1. TaVAl6 (P4/mmm), Zr substituting for Ta, 1 in 4: GGA-PBEsol substitution energy -0.5 eV
2. Ti2S3 (titanium(III) sulfide) (P-31c, #163), neutral missing Ti atom (site 3 of 3), 40-atom cell: GGA-PBEsol density of states within about 0.4 eV of the Fermi level 0.553 states/eV per atom
3. ε-tantalum nitride (P-62m, #189): rev-vdW-DF2 density of states within about 0.4 eV of the Fermi level 0.110 states/eV per atom
4. NbRhAl2 (Cmmm): GGA-PBEsol volume 15 Å³/atom
5. ordered ZrSe1.5Te0.5, sheet: DFT-LDA ionization energy 5.5 eV
6. MgSnN2 (Pna21), V substituting for Sn, 1 in 8: SOGGA11 net spin moment of the cell 0.925 μB, largest spin moment on one atom 0.668 μB
7. PbCd5Se6 (R3, #146), neutral missing Se atom (site 3 of 4), 24-atom cell: HSE theoretical widest gap near the Fermi level 1.320 eV, theoretical gap between filled and empty levels 1.320 eV
8. Ba2Cu4Zn5 (C2/m, #12), Pt at the Cu position (next to 2 Cu and 4 Zn), 12.5% Pt: rev-vdW-DF2 density of states within about 0.4 eV of the Fermi level 0.447 states/eV per atom
9. SnSi2 (Pm, #6), neutral missing Si atom (site 3 of 8), 24-atom cell: r²SCAN mean outward shift of the defect site's first shell of neighbours -0.134 Å, largest shift of a host atom 0.424 Å
10. Mn2Hg5, (100) film, about 10 Å thick, with Ag for the outermost Hg: HSE net magnetic moment 1.3 μB/atom
11. ZnIn2GeO6 (R3, #146), neutral Cu interstitial, 40-atom cell: r²SCAN largest shift of a host atom 0.343 Å
12. InGaSe3 (C2/m, #12), sheet, 2 layers: HSE06+D3(BJ) ionization energy 6.6 eV